Relaxed structures from a DFT study of H2 adsorbed on Si-terminated PtSi(011) (axes b < a < c) precovered with 6.3 Cl per nm²

They can include metastable forms and reference structures, such as a clean host or a free molecule. Learned potentials proposed many of the starting structures, and made any amorphous part.

A slab (Cl10H2Pt48Si48), relaxed in rev-vdW-DF2 with the first 48 atoms held:
108
Lattice="13.2958 0 0 -5.9615 11.8844 0 0 0 27.5" pbc="T T F"
Si 6.135 1.099 6
Si 12.101 1.52 6
Si 1.321 4.07 6
Si 7.286 4.491 6
Si -3.494 7.041 6
Si 2.472 7.462 6
Si 4.988 10.012 6
Si -2.342 10.433 6
Pt 3.877 0.831 6.859
Pt 8.06 2.352 6.859
Pt -0.938 3.802 6.859
Pt 3.245 5.323 6.859
Pt 7.544 6.773 6.859
Pt -1.569 8.294 6.859
Pt 2.729 9.744 6.859
Pt 6.912 11.265 6.859
Pt 10.164 0.376 7.21
Pt 1.167 1.826 7.21
Pt 5.35 3.347 7.21
Pt 9.648 4.797 7.21
Pt 0.535 6.318 7.21
Pt 4.834 7.768 7.21
Pt -4.279 9.289 7.21
Pt 0.019 10.739 7.21
Si 7.906 0.108 8.069
Si 10.422 2.658 8.069
Si 3.091 3.079 8.069
Si 5.607 5.629 8.069
Si -1.723 6.051 8.069
Si 0.793 8.601 8.069
Si 6.758 9.022 8.069
Si -4.021 11.572 8.069
Si 4.608 0.151 9.099
Si 7.124 2.701 9.099
Si -0.206 3.122 9.099
Si 2.31 5.672 9.099
Si 8.275 6.093 9.099
Si -2.505 8.643 9.099
Si 3.461 9.065 9.099
Si 5.977 11.615 9.099
Pt 0.567 0.984 9.958
Pt 4.866 2.433 9.958
Pt 9.049 3.955 9.958
Pt 0.051 5.405 9.958
Pt 4.234 6.926 9.958
Pt 8.533 8.376 9.958
Pt -0.58 9.897 9.958
Pt 3.719 11.347 9.958
Pt 6.94 0.468 10.27
Pt 11.186 1.974 10.284
Pt 2.141 3.443 10.28
Pt 6.352 4.942 10.264
Pt -2.679 6.413 10.262
Pt 1.534 7.898 10.3
Pt 5.797 9.382 10.299
Pt -3.263 10.866 10.264
Si 2.861 1.291 11.082
Si 8.939 1.649 11.077
Si -1.928 4.273 11.133
Si 4.107 4.645 11.121
Si 6.513 7.235 11.104
Si -0.705 7.58 11.102
Si 1.705 10.213 11.083
Si 7.789 10.569 11.089
Si 7.983 4.149 12.235
Si 0.741 4.59 12.236
Si 3.204 7.163 12.228
Si -0.446 1.244 12.295
Si 5.532 1.564 12.277
Si 9.199 7.575 12.262
Si -1.607 10.132 12.299
Si 4.39 10.553 12.282
Pt 5.65 3.846 12.892
Pt 9.947 5.291 12.894
Pt -3.956 9.89 13.041
Pt 10.527 0.983 13.074
Pt 1.554 2.412 13.06
Pt 0.872 6.854 13.124
Pt 5.173 8.329 13.121
Pt 0.407 11.281 13.059
Pt 3.563 0.419 13.174
Pt 7.842 1.87 13.164
Pt 7.261 6.41 13.164
Pt -1.777 7.875 13.161
Pt 2.443 9.34 13.164
Pt 6.678 10.835 13.177
Pt -1.194 3.448 13.277
Pt 3.058 4.941 13.273
Si 1.297 0.176 14.113
Si 3.807 2.751 14.102
Si 9.806 3.149 14.095
Si 7.446 8.682 14.106
Si 0.181 9.047 14.118
Si 2.672 11.632 14.113
Si -0.506 5.431 14.515
Si 4.543 6.447 14.5
Cl 6.213 5.518 15.536
Cl -2.093 6.524 15.526
Cl 0.895 0.4 16.124
Cl 4.228 2.444 16.103
Cl 9.307 3.391 16.09
Cl 7.867 8.513 16.123
Cl -0.119 9.312 16.142
Cl 3.057 11.357 16.121
Cl 0.529 4.749 16.183
Cl 3.488 7.149 16.152
H 1.948 2.703 18.412
H 1.708 2.913 19.091

A slab (Cl10H2Pt48Si48), relaxed in rev-vdW-DF2 with the first 48 atoms held:
108
Lattice="13.2958 0 0 -5.9615 11.8844 0 0 0 27.5" pbc="T T F"
Si 6.135 1.099 6
Si 12.101 1.52 6
Si 1.321 4.07 6
Si 7.286 4.491 6
Si -3.494 7.041 6
Si 2.472 7.462 6
Si 4.988 10.012 6
Si -2.342 10.433 6
Pt 3.877 0.831 6.859
Pt 8.06 2.352 6.859
Pt -0.938 3.802 6.859
Pt 3.245 5.323 6.859
Pt 7.544 6.773 6.859
Pt -1.569 8.294 6.859
Pt 2.729 9.744 6.859
Pt 6.912 11.265 6.859
Pt 10.164 0.376 7.21
Pt 1.167 1.826 7.21
Pt 5.35 3.347 7.21
Pt 9.648 4.797 7.21
Pt 0.535 6.318 7.21
Pt 4.834 7.768 7.21
Pt -4.279 9.289 7.21
Pt 0.019 10.739 7.21
Si 7.906 0.108 8.069
Si 10.422 2.658 8.069
Si 3.091 3.079 8.069
Si 5.607 5.629 8.069
Si -1.723 6.051 8.069
Si 0.793 8.601 8.069
Si 6.758 9.022 8.069
Si -4.021 11.572 8.069
Si 4.608 0.151 9.099
Si 7.124 2.701 9.099
Si -0.206 3.122 9.099
Si 2.31 5.672 9.099
Si 8.275 6.093 9.099
Si -2.505 8.643 9.099
Si 3.461 9.065 9.099
Si 5.977 11.615 9.099
Pt 0.567 0.984 9.958
Pt 4.866 2.433 9.958
Pt 9.049 3.955 9.958
Pt 0.051 5.405 9.958
Pt 4.234 6.926 9.958
Pt 8.533 8.376 9.958
Pt -0.58 9.897 9.958
Pt 3.719 11.347 9.958
Pt 6.95 0.47 10.261
Pt 11.162 1.955 10.301
Pt 2.129 3.44 10.299
Pt 6.365 4.924 10.263
Pt -2.689 6.41 10.269
Pt 1.558 7.916 10.285
Pt 5.807 9.385 10.28
Pt -3.277 10.884 10.264
Si 2.846 1.293 11.104
Si 8.924 1.637 11.102
Si -1.962 4.271 11.083
Si 4.121 4.627 11.089
Si 6.528 7.234 11.082
Si -0.69 7.591 11.077
Si 1.74 10.215 11.134
Si 7.774 10.587 11.121
Si -0.463 1.222 12.228
Si -1.647 10.091 12.235
Si 4.407 10.531 12.236
Si 5.531 1.632 12.262
Si 8.022 4.189 12.299
Si 0.723 4.612 12.283
Si 3.22 7.186 12.296
Si 9.199 7.506 12.277
Pt -3.98 9.788 12.893
Pt 0.319 11.235 12.891
Pt 5.673 3.947 13.039
Pt 10.501 0.911 13.125
Pt 1.506 2.388 13.121
Pt 10.036 5.338 13.059
Pt 0.897 6.926 13.076
Pt 5.221 8.354 13.059
Pt 3.592 0.468 13.164
Pt 7.852 1.932 13.161
Pt -1.224 3.399 13.164
Pt 3.011 4.893 13.177
Pt 7.231 6.361 13.173
Pt -1.787 7.811 13.162
Pt 2.473 9.39 13.281
Pt 6.725 10.884 13.272
Si 3.779 2.74 14.106
Si 9.809 3.104 14.117
Si -0.995 5.69 14.114
Si 4.967 6.117 14.112
Si 7.473 8.693 14.104
Si 0.175 9.094 14.094
Si 0.875 0.506 14.499
Si 3.164 11.371 14.517
Cl 7.541 0.577 15.531
Cl -3.417 11.46 15.536
Cl 4.201 2.57 16.123
Cl 9.508 3.371 16.142
Cl -0.611 5.419 16.122
Cl 4.575 6.336 16.123
Cl 7.883 8.39 16.106
Cl -0.348 9.345 16.08
Cl -0.178 1.21 16.151
Cl 4.21 10.693 16.183
H 2.479 8.356 17.866
H 2.08 7.788 18.151

A slab (Cl10H2Pt48Si48), relaxed in rev-vdW-DF2 with the first 48 atoms held:
108
Lattice="13.2958 0 0 -5.9615 11.8844 0 0 0 27.5" pbc="T T F"
Si 6.135 1.099 6
Si 12.101 1.52 6
Si 1.321 4.07 6
Si 7.286 4.491 6
Si -3.494 7.041 6
Si 2.472 7.462 6
Si 4.988 10.012 6
Si -2.342 10.433 6
Pt 3.877 0.831 6.859
Pt 8.06 2.352 6.859
Pt -0.938 3.802 6.859
Pt 3.245 5.323 6.859
Pt 7.544 6.773 6.859
Pt -1.569 8.294 6.859
Pt 2.729 9.744 6.859
Pt 6.912 11.265 6.859
Pt 10.164 0.376 7.21
Pt 1.167 1.826 7.21
Pt 5.35 3.347 7.21
Pt 9.648 4.797 7.21
Pt 0.535 6.318 7.21
Pt 4.834 7.768 7.21
Pt -4.279 9.289 7.21
Pt 0.019 10.739 7.21
Si 7.906 0.108 8.069
Si 10.422 2.658 8.069
Si 3.091 3.079 8.069
Si 5.607 5.629 8.069
Si -1.723 6.051 8.069
Si 0.793 8.601 8.069
Si 6.758 9.022 8.069
Si -4.021 11.572 8.069
Si 4.608 0.151 9.099
Si 7.124 2.701 9.099
Si -0.206 3.122 9.099
Si 2.31 5.672 9.099
Si 8.275 6.093 9.099
Si -2.505 8.643 9.099
Si 3.461 9.065 9.099
Si 5.977 11.615 9.099
Pt 0.567 0.984 9.958
Pt 4.866 2.433 9.958
Pt 9.049 3.955 9.958
Pt 0.051 5.405 9.958
Pt 4.234 6.926 9.958
Pt 8.533 8.376 9.958
Pt -0.58 9.897 9.958
Pt 3.719 11.347 9.958
Pt 6.95 0.47 10.261
Pt 11.162 1.955 10.301
Pt 2.129 3.44 10.299
Pt 6.365 4.924 10.263
Pt -2.689 6.41 10.269
Pt 1.558 7.916 10.285
Pt 5.807 9.385 10.279
Pt -3.277 10.884 10.264
Si 2.846 1.293 11.104
Si 8.924 1.637 11.102
Si -1.962 4.271 11.083
Si 4.121 4.627 11.089
Si 6.528 7.234 11.082
Si -0.69 7.591 11.077
Si 1.74 10.215 11.134
Si 7.774 10.587 11.121
Si -0.463 1.222 12.228
Si -1.647 10.091 12.235
Si 4.407 10.532 12.236
Si 5.531 1.633 12.262
Si 8.023 4.189 12.299
Si 0.723 4.612 12.282
Si 3.22 7.187 12.296
Si 9.199 7.506 12.277
Pt -3.98 9.788 12.893
Pt 0.319 11.235 12.891
Pt 5.673 3.948 13.039
Pt 10.501 0.911 13.125
Pt 1.506 2.388 13.121
Pt 10.036 5.338 13.059
Pt 0.897 6.926 13.076
Pt 5.221 8.354 13.059
Pt 3.593 0.468 13.164
Pt 7.852 1.932 13.161
Pt -1.224 3.399 13.165
Pt 3.011 4.893 13.177
Pt 7.231 6.361 13.173
Pt -1.788 7.812 13.162
Pt 2.473 9.39 13.28
Pt 6.725 10.884 13.272
Si 3.779 2.74 14.106
Si 9.809 3.104 14.117
Si -0.995 5.69 14.114
Si 4.967 6.117 14.111
Si 7.473 8.693 14.104
Si 0.174 9.094 14.093
Si 0.875 0.506 14.499
Si 3.164 11.372 14.517
Cl 7.54 0.578 15.531
Cl -3.417 11.46 15.535
Cl 4.201 2.57 16.123
Cl 9.508 3.371 16.142
Cl -0.611 5.42 16.123
Cl 4.577 6.334 16.123
Cl 7.883 8.39 16.106
Cl -0.352 9.347 16.079
Cl -0.178 1.21 16.151
Cl 4.208 10.692 16.184
H 2.461 8.309 17.912
H 2.016 7.723 18.062

A slab (Cl10H2Pt48Si48), relaxed in rev-vdW-DF2 with the first 48 atoms held:
108
Lattice="13.2958 0 0 -5.9615 11.8844 0 0 0 27.5" pbc="T T F"
Si 6.135 1.099 6
Si 12.101 1.52 6
Si 1.321 4.07 6
Si 7.286 4.491 6
Si -3.494 7.041 6
Si 2.472 7.462 6
Si 4.988 10.012 6
Si -2.342 10.433 6
Pt 3.877 0.831 6.859
Pt 8.06 2.352 6.859
Pt -0.938 3.802 6.859
Pt 3.245 5.323 6.859
Pt 7.544 6.773 6.859
Pt -1.569 8.294 6.859
Pt 2.729 9.744 6.859
Pt 6.912 11.265 6.859
Pt 10.164 0.376 7.21
Pt 1.167 1.826 7.21
Pt 5.35 3.347 7.21
Pt 9.648 4.797 7.21
Pt 0.535 6.318 7.21
Pt 4.834 7.768 7.21
Pt -4.279 9.289 7.21
Pt 0.019 10.739 7.21
Si 7.906 0.108 8.069
Si 10.422 2.658 8.069
Si 3.091 3.079 8.069
Si 5.607 5.629 8.069
Si -1.723 6.051 8.069
Si 0.793 8.601 8.069
Si 6.758 9.022 8.069
Si -4.021 11.572 8.069
Si 4.608 0.151 9.099
Si 7.124 2.701 9.099
Si -0.206 3.122 9.099
Si 2.31 5.672 9.099
Si 8.275 6.093 9.099
Si -2.505 8.643 9.099
Si 3.461 9.065 9.099
Si 5.977 11.615 9.099
Pt 0.567 0.984 9.958
Pt 4.866 2.433 9.958
Pt 9.049 3.955 9.958
Pt 0.051 5.405 9.958
Pt 4.234 6.926 9.958
Pt 8.533 8.376 9.958
Pt -0.58 9.897 9.958
Pt 3.719 11.347 9.958
Pt 6.95 0.47 10.262
Pt 11.162 1.955 10.3
Pt 2.129 3.44 10.299
Pt 6.365 4.924 10.264
Pt -2.689 6.411 10.27
Pt 1.557 7.916 10.284
Pt 5.808 9.385 10.279
Pt -3.277 10.884 10.264
Si 2.846 1.292 11.104
Si 8.924 1.637 11.102
Si -1.962 4.271 11.083
Si 4.122 4.627 11.089
Si 6.529 7.234 11.082
Si -0.69 7.591 11.077
Si 1.739 10.215 11.133
Si 7.774 10.587 11.121
Si -0.463 1.221 12.228
Si -1.646 10.091 12.235
Si 4.408 10.532 12.236
Si 5.532 1.633 12.262
Si 8.022 4.189 12.299
Si 0.723 4.611 12.282
Si 3.221 7.186 12.295
Si 9.199 7.506 12.278
Pt -3.979 9.788 12.892
Pt 0.318 11.234 12.894
Pt 5.672 3.948 13.041
Pt 10.501 0.911 13.124
Pt 1.507 2.387 13.119
Pt 10.036 5.338 13.059
Pt 0.898 6.925 13.075
Pt 5.221 8.354 13.059
Pt 3.593 0.467 13.164
Pt 7.852 1.933 13.162
Pt -1.225 3.398 13.163
Pt 3.011 4.893 13.177
Pt 7.23 6.361 13.174
Pt -1.787 7.812 13.164
Pt 2.473 9.39 13.277
Pt 6.725 10.883 13.273
Si 3.779 2.74 14.106
Si 9.81 3.104 14.118
Si -0.996 5.689 14.113
Si 4.965 6.119 14.113
Si 7.474 8.693 14.103
Si 0.177 9.091 14.095
Si 0.878 0.505 14.498
Si 3.164 11.371 14.516
Cl 7.539 0.579 15.527
Cl -3.418 11.46 15.54
Cl -0.176 1.218 16.147
Cl 4.199 2.57 16.123
Cl 9.51 3.369 16.142
Cl -0.611 5.415 16.121
Cl 4.565 6.346 16.124
Cl 7.889 8.385 16.103
Cl -0.323 9.334 16.089
Cl 4.202 10.688 16.182
H 6.777 10.806 18.439
H 6.592 10.326 18.986

A slab (Cl10H2Pt48Si48), relaxed in rev-vdW-DF2 with the first 48 atoms held:
108
Lattice="13.2958 0 0 -5.9615 11.8844 0 0 0 27.5" pbc="T T F"
Si 6.135 1.099 6
Si 12.101 1.52 6
Si 1.321 4.07 6
Si 7.286 4.491 6
Si -3.494 7.041 6
Si 2.472 7.462 6
Si 4.988 10.012 6
Si -2.342 10.433 6
Pt 3.877 0.831 6.859
Pt 8.06 2.352 6.859
Pt -0.938 3.802 6.859
Pt 3.245 5.323 6.859
Pt 7.544 6.773 6.859
Pt -1.569 8.294 6.859
Pt 2.729 9.744 6.859
Pt 6.912 11.265 6.859
Pt 10.164 0.376 7.21
Pt 1.167 1.826 7.21
Pt 5.35 3.347 7.21
Pt 9.648 4.797 7.21
Pt 0.535 6.318 7.21
Pt 4.834 7.768 7.21
Pt -4.279 9.289 7.21
Pt 0.019 10.739 7.21
Si 7.906 0.108 8.069
Si 10.422 2.658 8.069
Si 3.091 3.079 8.069
Si 5.607 5.629 8.069
Si -1.723 6.051 8.069
Si 0.793 8.601 8.069
Si 6.758 9.022 8.069
Si -4.021 11.572 8.069
Si 4.608 0.151 9.099
Si 7.124 2.701 9.099
Si -0.206 3.122 9.099
Si 2.31 5.672 9.099
Si 8.275 6.093 9.099
Si -2.505 8.643 9.099
Si 3.461 9.065 9.099
Si 5.977 11.615 9.099
Pt 0.567 0.984 9.958
Pt 4.866 2.433 9.958
Pt 9.049 3.955 9.958
Pt 0.051 5.405 9.958
Pt 4.234 6.926 9.958
Pt 8.533 8.376 9.958
Pt -0.58 9.897 9.958
Pt 3.719 11.347 9.958
Pt 6.95 0.47 10.262
Pt 11.162 1.955 10.301
Pt 2.129 3.44 10.299
Pt 6.365 4.924 10.264
Pt -2.689 6.41 10.27
Pt 1.557 7.916 10.284
Pt 5.808 9.385 10.279
Pt -3.277 10.884 10.264
Si 2.846 1.292 11.104
Si 8.924 1.637 11.102
Si -1.962 4.271 11.083
Si 4.122 4.627 11.089
Si 6.528 7.234 11.082
Si -0.69 7.591 11.077
Si 1.739 10.215 11.133
Si 7.774 10.587 11.121
Si -0.463 1.221 12.228
Si -1.646 10.091 12.235
Si 4.408 10.532 12.236
Si 5.532 1.633 12.262
Si 8.022 4.189 12.299
Si 0.723 4.611 12.282
Si 3.221 7.186 12.295
Si 9.199 7.506 12.278
Pt -3.979 9.788 12.892
Pt 0.318 11.234 12.894
Pt 5.672 3.948 13.041
Pt 10.5 0.911 13.126
Pt 1.506 2.387 13.121
Pt 10.036 5.338 13.059
Pt 0.897 6.924 13.074
Pt 5.221 8.354 13.058
Pt 3.593 0.467 13.164
Pt 7.852 1.933 13.161
Pt -1.225 3.398 13.164
Pt 3.01 4.893 13.178
Pt 7.229 6.361 13.173
Pt -1.787 7.812 13.164
Pt 2.473 9.389 13.277
Pt 6.725 10.883 13.272
Si 3.779 2.739 14.106
Si 9.809 3.104 14.118
Si -0.996 5.689 14.113
Si 4.964 6.118 14.113
Si 7.473 8.693 14.103
Si 0.177 9.091 14.095
Si 0.876 0.504 14.499
Si 3.162 11.371 14.515
Cl 7.537 0.58 15.528
Cl -3.419 11.459 15.539
Cl -0.18 1.21 16.149
Cl 4.199 2.571 16.124
Cl 9.509 3.37 16.142
Cl -0.611 5.414 16.121
Cl 4.565 6.346 16.124
Cl 7.888 8.385 16.103
Cl -0.323 9.333 16.089
Cl 4.196 10.683 16.182
H 6.669 10.637 18.459
H 6.605 10.242 19.095
